## L12 TaCo3 (space group Pm-3m)
EAM (force field) results
remark: without LO-TO splitting
highest phonon wavenumber at q = 0 (without LO–TO splitting): 285 1/cm